Calculated properties

* Sc2Te in C2/m, (100) surface, 22.5 Å film: LDA (remark: doubtful: it includes the strain energy of another functional's geometry) surface formation energy 0.69 J m-2
* PtMo2Ti3 in Cmmm, #65: EAM (force field) (remark: without LO-TO splitting) highest optical phonon frequency at Γ 276 cm^-1
* CaCo4In6 in I-42m, (001) surface, 4.8 Å film: r2SCAN surface formation energy 1.13 J m-2
* Au3La3Sb4 in I-43d, #220, Hg_Au defect, substituted fraction x = 1/12: r2SCAN+SOC (remark: doubtful: it includes the strain energy of another functional's geometry) substitutional energy 1.17 eV
* L12 NbRu3 in Pm-3m, Re substituting for Nb, 1 in 8: r2SCAN length of lattice vector a 3.864 angstrom, average distance from the dopant site to its 12 nearest neighbors 2.680 angstrom, ΔV_atom/V_atom -0.562 %
* V2Ti2C3N in R-3m, #166, neutral vanadium-on-Ti antisite, pure-element reservoirs, 32-atom supercell: HSE06 (remark: doubtful: it includes the strain energy of another functional's geometry) formation energy E_f 1.48 eV
* rhombohedral CaC6, Zr_Ca defect, substituted fraction x = 1/8: MS-B86bl N(E) within ~0.4 eV of EF 0.177 states/eV per atom
* ZrTiFe2 in P4/mmm, (110) surface, 10.7 Å film: r2SCAN (remark: doubtful) magnetic moment 0.37 μ_B/atom
* SnPtRuSc in I-4m2, #119, neutral Sc_Sn defect, pure-element reservoirs, 32-atom supercell: MS1 (remark: doubtful: it includes the strain energy of another functional's geometry) formation energy E_f -0.58 eV
* Zn2SnTiHf2N2 in Amm2, #38: r2SCAN atomic volume 15.0 Å^3/atom
* K2Mg2Si2O7 in P-31m, (10-10) surface, 13.2 Å film: PBEsol ionization energy 4.15 eV
* Zn2SrF6(010) surface in C2/m, #12, 6.0 Å thick film: r2SCAN EA 2.19 eV
* Fe2Sr2OSe2F2 in I4/mmm, #139, neutral V_Fe defect, 36-atom supercell: PBEsol N(E) within ~0.4 eV of EF 0.465 states/eV per atom, spin polarization near the Fermi level -28.51 %, net spin magnetisation per cell 26.44 Bohr magnetons, maximum local spin moment 3.235 Bohr magnetons
* AlInScN3 in C2/c, #15: HSE06 calculated bandgap energy 3.13 eV
* La3Pt2NiSn3 in P-62m, (10-10) surface, 13.1 Å film: r2SCAN N(E) within ~0.2 eV of EF 0.487 states/eV per atom
* Ni3Co2 in I4/mmm, #139: PBEsol transverse acoustic velocity vT in polycrystalline form 3.615 km/s, Debye temperature (elastic) 549.4 K
* InAlBP3 in P3m1: GW (G₀W₀@r2SCAN) calculated direct gap Eg,dir 0.951 eV
* ordered Ta0.5Nb0.5W2 in P-3m1, #164: r2SCAN E_form -0.07 eV per atom
* Mo3W4Ta in Pmmm, #47: LAK N(E) within ~0.4 eV of EF 0.389 states/eV per atom
* Nb2ZrHf2S10 in P3m1, #156, neutral Li_i defect, pure-element reservoirs, 45-atom supercell: rVV10 formation energy E_f -1.83 eV
* PbSrSe2(11-20) surface in R-3m, #166, 6.5 Å thick film: MS0 EA 3.28 eV
* Pt5Ni7 in C2/m: PBEsol N(E) within ~0.4 eV of EF 1.485 states/eV per atom, spin polarization near the Fermi level -46.20 %, maximum local spin moment 0.791 Bohr magnetons
* ferrous pyrophosphate(010) surface in C2/m, #12, 11.9 Å thick film: PBEsol magnetic moment 0.73 μ_B/atom
* plutonium trichloride(0001) surface in P6_3/m, #176, 6.2 Å thick film: PBEsol maximum local spin moment 4.858 Bohr magnetons